Simulation summary

Within PBEsol0, aluminum sulfide (Al2S3) (#148) is found to have a calculated minimum direct band gap of 4.043 eV. Experiment gives Al2S3 (α, P61) a band gap of 4.1 eV (300 K).